Within r²SCAN0, GaBAs2 (R3m) is found to have a calculated smallest direct gap of 1.834 eV. InGa₂BSb₄ (P-4m2, #115) was studied in HSE06, where its calculated smallest direct gap equals 0.293 eV.